First-principles data

Crystal; Space group; System; Method; Remark; Result
Br at the Σ3 (112)[1-10] symmetric tilt grain boundary in bcc Mo; -; one solute atom per 0.73 nm²; RPBE; only its sign in r2SCAN was checked against measurements; Rice-Wang change in the work of separation per solute atom (negative if embrittling) (solute at its most stable site on either fracture surface) -5.83 eV
amorphous In-Ga-Zn oxide (In:Ga:Zn = 1:3:2); -; "Zn atom (bonded to 4 O; to 5 O without the defect; 2.53 Å from the defect) at an O vacancy (charge +2; the missing O was bonded to 1 In, 1 Ga and 2 Zn; nearest metals Ga at 2.0 Å, Zn at 2.1 Å, Zn at 2.5 Å, In at 2.7 Å and Ga at 3.5 Å)"; LAK on r2SCAN geometries; "such values missed their lab check; a learned potential made the glass; includes a lasting rearrangement of the glass"; quadrupole coupling C_Q of ⁶⁷Zn -18.9 MHz
gas-phase oxidative-addition pathway from IrCl(CO)3 + CH3CH2I to Ir(C2H5)ClI(CO)3; -; -; PBE0-D3(BJ)//ωB97X-D3(BJ); the same calculation in ωB97M-V missed its lab check on transition metals' reaction enthalpies; reaction enthalpy at 298 K -48.6 kJ/mol
amorphous mixed oxide of indium, gallium and zinc in the atomic proportions 1:2:1; -; "O atom (bonded to 1 In, 1 Ga and 1 Zn; 3.27 Å from the defect) at an O vacancy (charge +2; the missing O was bonded to 2 Ga and 2 Zn; nearest metals Ga at 2.1 Å, Zn at 2.2 Å, Zn at 2.5 Å, Ga at 2.6 Å and Ga at 3.4 Å)"; HSE06 on r2SCAN geometries; "such values missed their lab check; a learned potential made the glass"; quadrupole coupling C_Q of ¹⁷O 2.73 MHz
As substituting for Ga near the pseudomorphic In0.5Ga0.5As/InP(001) interface; -; 8.1 Å into the In0.5Ga0.5As from interface 1, at a site bonded to 4 As, Fermi level at the VBM of In0.5Ga0.5As, against grey As and α-Ga; r2SCAN; "one site in one model; not checked against measurements"; "formation energy (charge +2) 1.99 eV; formation energy (charge +1) 1.93 eV; formation energy (charge 0) 2.16 eV"
HfS2 (P-3m1) with Ta replacing 2.08% of the Hf atoms, i.e. 3.1×10²⁰ Ta atoms per cm³; -; regular array of neutral impurities in a bulk layered crystal clamped at its undoped r2SCAN+rVV10 lattice; r2SCAN+rVV10; not checked against measurements; "mean linear lattice strain if the cell were freed -0.102 %; lattice strain along c if the cell were freed 0.015 %; lattice strain perpendicular to c if the cell were freed -0.160 %; linear lattice strain per dopant density -3.27 Å³; calculated change in the band gap from the dopants' lattice strain alone -0.010 eV"
unsupported (010) nanosheet comprising 6 cationic layers of orthorhombic Pca21-ZrO2; -; polar axis c, 2×1 cell, bare, 1 Ge for Zr per 54 Å² cell, dopants in the outermost cation layer; PBEsol on r2SCAN+rVV10 geometries; not checked against measurements; "solution energy (taking up rutile GeO2 and giving off monoclinic ZrO2) -0.217 eV per Ge; change on doping in the vacuum-level step (face near the dopants minus far face) -0.18 eV"
MgO; Fm-3m; Al_Mg–H_i center, charge 0, Cs symmetry, local vibrational mode: the highest of 4; HSE06 at r2SCAN's lattice; -; harmonic wavenumber (78-site cell, one k-point) 1829 cm-1
Cl* on Co/Si-terminated CoSi(100) with 4.3 PF3* per nm²; -; in-plane cell area 1.17 nm²; rev-vdW-DF2; -; "net Bader charge on the adsorbate -0.62 e; work function change on adsorption 0.03 eV; highest harmonic wavenumber of the adsorbate 263 cm-1"
reaction ZrF4(g) + 2 Si2H6(g) → ZrSi2(s) + 2 SiF2(g) + 6 H2(g); -; -; rev-vdW-DF2; this method missed its lab check, putting depositions too far uphill; "electronic reaction energy 1.54 eV; reaction free energy with each gas at 1 bar (200 °C) -1.36 eV; reaction free energy with each gas at 1 bar (300 °C) -1.90 eV; reaction free energy with each gas at 1 bar (400 °C) -2.45 eV"
N on O's site with added H near the interface of amorphous Al2O3 on amorphous In3GaZn2O8; -; 2.4 Å into the amorphous In3GaZn2O8 from interface 1; HSE06; "one site in one model; a metastable level; the glass itself may hold the carrier; the passivant doesn't stay bonded at the defect; includes a wider rearrangement of the stack; its depth differs with its charge; this method missed its lab check"; "transition level above valence band of amorphous In3GaZn2O8 (+5/+4) 2.14 eV; transition level above valence band of amorphous In3GaZn2O8 (+4/+3) 1.37 eV"
quartz (SiO2); P3221; C_Si–V_O center, spin-polarized, total moment 1 μB at charge state +1 and 0 μB at charge state 0, not the lowest-energy structure but a metastable one at charge state 0; r2SCAN; "one charge is never the lowest (negative U); such energies were too low in their lab check"; "vertical emission energy if radiative (electron capture at charge +1) 1.24 eV; vertical photoionization energy (hole release from charge +1) 5.37 eV"
amorphous mixed oxide of indium, gallium and zinc in the atomic proportions 1:4:1; -; "O atom (bonded to 3 Ga; 2.62 Å from the defect) at an O vacancy (charge +2; the missing O was bonded to 2 Ga and 1 Zn; nearest metals Ga at 1.6 Å, Ga at 2.4 Å, Zn at 2.7 Å, Ga at 3.0 Å and Ga at 3.5 Å)"; HSE06 on r2SCAN geometries; "such values missed their lab check; a learned potential made the glass; includes a lasting rearrangement of the glass"; quadrupole coupling C_Q of ¹⁷O 7.06 MHz
OH/H-terminated Si(100)-(2×1) (one of each per dimer, all OH on the same side of the dimer row); -; "F atom (bonded to Si; one of 2 alike) of intact adsorbed SiF2, at a coverage of 0.85/nm²"; HSE06 ΔSCF on r2SCAN+rVV10 geometries; "not checked against measurements; the surface is metastable, as it has a lower form; at best metastable, as a reacted form is lower"; core-level F 1s binding-energy shift (relative to F bonded to Si in gaseous SiF2) -3.38 eV
initially bare Au(111), after adsorbing 10.3 O per nm²; -; reaction 1/2 O2(g) → O(surface), 0.87 nm² cell; RPBE//r2SCAN+rVV10; "r2SCAN+rVV10 missed its lab check; a rebuilt layer, which a real surface needn't reach"; "mean reaction energy (from zero up to this coverage) 0.19 eV; mean reaction energy (from 6.9 per nm² up to this coverage) 0.07 eV"
bare GaAs(110); -; reaction H2S → SH* + H* (dissociative adsorption), 1.35 nm² cell; transition-state theory on rev-vdW-DF2//r2SCAN+rVV10; r2SCAN+rVV10 missed its lab check on barriers; "log10 of the rate of crossing the barrier in s⁻¹ (from the gas at 1 Torr, per free site, 100 °C) -1.0; log10 of the rate of crossing the barrier in s⁻¹ (from the gas at 1 Torr, per free site, 200 °C) -0.3; log10 of the rate of crossing the barrier in s⁻¹ (from the gas at 1 Torr, per free site, 300 °C) 0.1; log10 of the rate of crossing the barrier in s⁻¹ (from the gas at 1 Torr, per free site, 400 °C) 0.4; log10 of the rate constant of crossing the barrier in s⁻¹ (from the adsorbed state, 100 °C) 0.7; log10 of the rate constant of crossing the barrier in s⁻¹ (from the adsorbed state, 200 °C) 3.3"
amorphous indium zinc oxide with an atomic In:Zn ratio of 2:1; -; In atom (bonded to 5 O at 2.08 to 2.24 Å), defect-free quenched configuration #4; HSE06 on r2SCAN geometries; "such values missed their lab check, which had only other elements; a learned potential made the glass"; quadrupole coupling C_Q of ¹¹⁵In 340 MHz
CH3C(CH3)N* → CH3C(CH2)N* + H* on the Al-terminated NiAl(100) surface; -; -; rev-vdW-DF2; -; "C-H distance in the transition state (breaking bond) 1.70 Å; magnitude of the transition state's imaginary frequency (rigid slab) 806 cm-1; net Bader charge on the adsorbate in the transition state -1.73 e; zero-point correction to the forward barrier -0.18 eV"
amorphous gallium zinc oxide with an atomic Ga:Zn ratio of 2:1; -; "O atom (bonded to 2 Ga and 1 Zn; 3.58 Å from the defect) at interstitial H (charge +1; as a hydroxyl; nearest metals Ga at 2.3 Å, Zn at 2.6 Å, Zn at 2.6 Å, Ga at 3.0 Å and Zn at 3.3 Å)"; LAK on r2SCAN geometries; "such values missed their lab check; a learned potential made the glass"; quadrupole coupling C_Q of ¹⁷O 3.80 MHz
reaction Rh(CH2CHCHCH2)(Cp)* → Rh(CH2CHCCH2)(Cp)* + H* on Rh(211) precovered with 7.3 CO per nm²; -; in-plane cell area 1.78 nm²; optB88-vdW//rev-vdW-DF2; the same calculation in rev-vdW-DF2 missed its lab check on clean surfaces' barriers; "activation barrier from the adsorbed reactant 0.91 eV; energy of the transition state relative to the gas-phase reactant -2.28 eV"
amorphous mixed oxide of indium, gallium and zinc in the atomic proportions 1:3:6; -; "O atom (bonded to 1 Ga and 3 Zn; 3.33 Å from the defect) at an O vacancy holding one H (charge +1; as H on metal; the missing O was bonded to 2 Ga and 2 Zn; nearest metals Zn at 1.8 Å, Ga at 1.9 Å, Ga at 2.4 Å, Zn at 2.4 Å and Ga at 3.5 Å)"; LAK on r2SCAN geometries; "such values missed their lab check; a learned potential made the glass"; quadrupole coupling C_Q of ¹⁷O -2.35 MHz
reaction AlH(CH3)2* → Al(CH3)2* + H* on Al-terminated θ-CuAl2(001) precovered with 2.2 dmap per nm²; -; 1.83 nm² cell, dmap: 1-dimethylamino-2-propoxide; rev-vdW-DF2; "this method puts whole depositions too far uphill; the layer rearranges into a higher form than its reference, and a lower one may exist; the surface itself rearranges"; reaction energy (each species adsorbed separately) 0.13 eV
4H-SiC; -; substitutional gallium impurity at the silicon site paired with a substitutional vanadium impurity at the silicon site, Si(h) and Si(k) sites, total magnetization 1 μ_B (q = -1) and 2 μ_B (q = -2); HISS; "the pair isn't bound at some charges; such values missed their lab check"; "relaxation energy (charge -1, from the geometry of charge -2) 0.44 eV; Huang Rhys factor (charge -1, from the geometry of charge -2) 5.2; effective phonon energy (charge -1, along the -1/-2 configuration coordinate) 80 meV; relaxation energy (charge -2, from the geometry of charge -1) 0.45 eV; Huang Rhys factor (charge -2, from the geometry of charge -1) 5.3; effective phonon energy (charge -2, along the -1/-2 configuration coordinate) 78 meV"
adsorbed Ir(hfac)(CO) on the Ir(100) slab; -; hfac: hexafluoroacetylacetonate; optB88-vdW//rev-vdW-DF2; "the same calculation in rev-vdW-DF2 missed its lab check; a bond is so stretched that an adsorbate may be little more than its pieces"; formation energy (against Ir(s), CH4(g), H2O(g), HF(g) and H2(g)) 8.91 eV